Calculated properties

Q: What does r²SCAN give for an In atom (bonded to 5 O; 3.99 Å from the defect) at an O vacancy (charge 0; the missing O was bonded to 2 In and 2 Zn; nearest metals In at 1.7 Å, Zn at 1.8 Å, In at 2.4 Å, Ga at 3.0 Å and Zn at 3.5 Å) in non-crystalline InGaZnO4 (remark: such values missed their lab check, which had only other elements; a learned potential made the glass; includes a lasting rearrangement of the glass)?
A: The quadrupole coupling C_Q of ¹¹⁵In is -285 MHz and the field-gradient asymmetry η is 0.80.